| Crystal | System | Theory | Remark | E$_{S}$ − E$_{T}$ [kJ/mol] |
|---|---|---|---|---|
| gaseous RuO(tmm)(CO)2 | tmm: trimethylenemethane | PBE0-D3(BJ)//ωB97X-D3(BJ) | the singlet is spin-contaminated, so the true gap may be twice this; a species has a lower, rearranged form | 30.1 |